First-principles data

Formula; Functional; Remark; Hole barrier [eV]
Sb on amorphous Al2O3; r2SCAN with HSE06 band edges; "a learned potential made the glass; doubtful"; 3.965
a-HfSiO4–largely disordered lutetium interface, with 7 O/nm² at the interface; r2SCAN with HSE06 band edges; "a learned potential made the glass; doubtful"; 5.118
a-HfO2–crystalline NbTc interface, with 7 O/nm² at the interface; r2SCAN with HSE06 band edges; "a learned potential made the glass; doubtful"; 3.626
a-HfO2–crystalline Ti3ZrN4 interface, with 4.5 O/nm² at the interface; r2SCAN with HSE06 band edges; "a learned potential made the glass; doubtful"; 3.393
a-NbTaO5/4H-SiC insulator-semiconductor interface; r2SCAN with hybrid band edges; a learned potential made the glass; 1.898
amorphous Hf0.8Mg0.2O1.1N0.47 on GaN; r2SCAN with hybrid band edges; a learned potential made the glass; 0.04
a-HfSiO4–crystalline nickel interface, with 4.5 O/nm² at the interface; r2SCAN with HSE06 band edges; "a learned potential made the glass; doubtful"; 2.813
amorphous La0.6Si0.4O1.7 on GaN; r2SCAN with hybrid band edges; a learned potential made the glass; 0.787
Ir3Mo on amorphous ZrO2; r2SCAN with HSE06 band edges; "a learned potential made the glass; doubtful"; 3.26
a-HfO2–crystalline Tc3Ta interface, with 2 O/nm² at the interface; r2SCAN with HSE06 band edges; "a learned potential made the glass; doubtful"; 3.634
a-Al2O3–InMn interface; r2SCAN with HSE06 band edges; "a learned potential made the glass; doubtful"; 4.266
a-HfO2–crystalline NbRu interface, with 2 O/nm² at the interface; r2SCAN with HSE06 band edges; "a learned potential made the glass; doubtful"; 3.707
AlTi on amorphous SiO2; r2SCAN with HSE06 band edges; "a learned potential made the glass; doubtful"; 5.151
HoTl (100) (Pm-3m)/PZT 50/50 (110) (I4mm) [perovskite (100)] stack; r2SCAN+rVV10 with HSE06 band edges; "this method failed a lab check: a barrier's change between two metals on one substrate; 4f levels left out"; 3.06
a-Ti0.9Y0.1O1.95/4H-SiC insulator-semiconductor interface; r2SCAN with hybrid band edges; a learned potential made the glass; 1.986
a-Al2O3–crystalline Ti3Mo interface, with 7 O/nm² at the interface; r2SCAN with HSE06 band edges; "a learned potential made the glass; doubtful"; 4.356
a-Al2O3–crystalline W3TiN4 interface, with 2 O/nm² at the interface; r2SCAN with HSE06 band edges; "a learned potential made the glass; doubtful"; 4.241
a-HfO2–LaZr interface; r2SCAN with HSE06 band edges; "a learned potential made the glass; doubtful"; 4.607
a-Si0.8Y0.2O1.9/gallium nitride insulator-semiconductor interface; r2SCAN with hybrid band edges; a learned potential made the glass; 1.89
a-ZrO2–crystalline Nb3WC4 interface, with 7 O/nm² at the interface; r2SCAN with HSE06 band edges; "a learned potential made the glass; doubtful"; 3.687
a-Er2Hf2O7/gallium nitride insulator-semiconductor interface; r2SCAN with hybrid band edges; "a learned potential made the glass; 4f levels left out"; 1.176
a-Mg2Y2O5/4H-SiC insulator-semiconductor interface; r2SCAN with hybrid band edges; a learned potential made the glass; 2.528
a-Mg0.6Ta0.4O1.6/gallium nitride insulator-semiconductor interface; r2SCAN with hybrid band edges; a learned potential made the glass; 1.642
a-Al2O3–crystalline TiVC2 interface, with 4.5 O/nm² at the interface; r2SCAN with HSE06 band edges; "a learned potential made the glass; doubtful"; 4.285
amorphous La0.8Mg0.2O1.4 on 4H-SiC; r2SCAN with hybrid band edges; a learned potential made the glass; 2.025
a-ZrO2–crystalline HfNbN2 interface, with 4.5 O/nm² at the interface; r2SCAN with HSE06 band edges; "a learned potential made the glass; doubtful"; 3.367
a-HfO2–crystalline Ta3NbC4 interface, with 7 O/nm² at the interface; r2SCAN with HSE06 band edges; "a learned potential made the glass; doubtful"; 3.877
a-ZrO2–crystalline Ta3ZrN4 interface, with 4.5 O/nm² at the interface; r2SCAN with HSE06 band edges; "a learned potential made the glass; doubtful"; 3.56
largely disordered Ca3W on amorphous ZrO2 with 7 O/nm² between them; r2SCAN with HSE06 band edges; "a learned potential made the glass; doubtful"; 4.373
a-Tm0.7Sc0.3O1.5/gallium nitride insulator-semiconductor interface; r2SCAN with hybrid band edges; "a learned potential made the glass; 4f levels left out"; 1.24
Re3Y on amorphous HfO2; r2SCAN with HSE06 band edges; "a learned potential made the glass; doubtful"; 4.368
I4/m Nb4N5(100) on R-3m Bi2Se3(0001); r2SCAN+rVV10 with HSE06 band edges; this method failed a lab check: a barrier's change between two metals on one substrate; 0.67